First-principles data

a-In-Ga-Zn-O (In:Ga:Zn = 10:1:1) containing an F_i defect, site where it relaxes to a fluoride ion in the -1 charge state, d(F–In) = 2.16, 2.23, 2.34 Å, E_F = E_C, μ_F = ½E(F2) by HSE06 (remark: a learned potential made the glass; not checked against measurements; one site in one model) -> energy of formation for charge state -1 -2.91 eV
organosilicate glass (SiCOH) with one methyl group to each Si (modelled as Si22C22O33H66), reaction Si-CH3 + H2 → Si-H + CH4 of one molecule with one Si-CH3 bond, at one 1.84 Å bond picked as typical, with the attacked Si bonded to 3 O and 1 C, and the leaving C to 3 H and 1 Si at angles of 110°, 111° and 113° to the bond by PBE0-D3(BJ) on r2SCAN+rVV10 geometries (remark: the same calculation in r2SCAN+rVV10 missed its lab check on reaction energies; the glass is a bond-switching model) -> reaction energy ΔE (from the isolated molecule and bare glass, byproduct released as gas, negative if favorable) -0.04 eV
HfO2(-111) (monoclinic, clean surface), band of the antisymmetric deformation of CH3 bonded to Si (6 modes per cell) at the reacting site after the step SiMe3(NMe2) → SiMe3* + NMe2*, simulation cell of 1.3 nm² by PBEsol (remark: such values missed their lab check in r2SCAN+rVV10; the product may have lower forms) -> intensity-weighted ⟨ν̃_harm⟩ 1374 1/cm
hydroxylated (0001) surface of α-Al2O3 with a bridging OH density of 15.3 nm⁻², surface O atom (bonded to H and 2 Al, and to Zr of the adsorbate; donating an H bond to O; 0.1 Å above the adsorbate-free surface's top heavy atom; one of 2 alike) beside the adsorbed product of the step O-H* + Zr(NMe2)4 → O-Zr(NMe2)3* + HNMe2, at a coverage of 0.73/nm² by r2SCAN on r2SCAN+rVV10 geometries (remark: the product may have lower forms) -> net Bader charge of the oxygen atom in the ground state -1.48 e, QTAIM charge of O in the presence of the core hole, including the hole's charge -0.91 e
amorphous Si3N4 with 4.3 NH2 and 4.3 NH per nm², reaction N-H* + HfCp(NMe2)3 → N-Hf(C5H5)(NMe2)2* + HNMe2 (HfCp(NMe2)3 = (cyclopentadienyl)tris(dimethylamido)hafnium) at a full inhibitor layer of butylamine (bound by BuNH2 → C4H11N*; 1.7 per nm²), 1.16 nm² cell by rev-vdW-DF2//r2SCAN+rVV10 (remark: not checked against measurements; an unconfirmed saddle; its edge-sharing tetrahedra may be unusually reactive; one patch of a glass that a learned potential made; the slab has a lower form) -> transition-state energy relative to the separated reactants 0.27 eV, barrier height measured from the adsorbed state 1.22 eV, shift of the transition-state energy by the inhibitor, inhibited less uninhibited surface, each at its best site 0.58 eV
gas-phase reaction BiH2(hmds) → BiH + SiMe3(NHSiMe3), hmds: bis(trimethylsilyl)amido by r2SCAN-D4//PBE0-D3(BJ) (remark: not checked against measurements; the products need a change of spin) -> H_TS − H_reactants at 298 K, single step 128.9 kJ/mol
reaction Hf(Cp)* + H* → Hf* + CpH* on Si-terminated HfSi(210) (axes b < c < a) by optB88-vdW//rev-vdW-DF2 (remark: this method puts whole depositions too far uphill) -> ΔE of reaction with adsorbates at infinite separation 2.16 eV
SiO2/4H-SiC structure with polar interfaces, O atom (bonded to 2 Si at 1.67 to 1.68 Å with an angle of 120°; 5.9 Å from the defect's centre; 1.0 Å into the amorphous SiO2 from the interface at the Si face (0001) of 4H-SiC) at interstitial H (charge -1; 4.7 Å into the amorphous SiO2 from the interface at the C face (000-1) of 4H-SiC) in a stack by HSE06 (remark: one small model of the interface) -> O IAO charge (ground state) -0.89 e